Simulation summary

Li5AuN2 (P-3m1), element: Li, temperature: 600, vacancies: 2 / PET-MAD, by classical dynamics / log10 of Li's tracer diffusion coefficient (or its upper limit) at 600 K with 2% of its sites empty, in dynamics under a universal potential: -5.05 cm²/s / log10 of Li's ionic conductivity (or its upper limit) at 600 K with 2% of its sites empty, in dynamics under a universal potential: 0.58 S/cm / activation energy of Li's diffusion with 2% of its sites empty, in dynamics under a universal potential: 0.14 eV